First-principles data

Compound & Space group & Case & Theory & Density of electronic states g(E) within roughly 0.4 eV on either side of the Fermi level [states/eV per atom] \\
\hline
Mg$_7$InSn$_2$ & I4/mmm & $\mathrm{Bi_{Sn}}$, doped with 25% bismuth & HSE06 hybrid DFT & 0.254 \\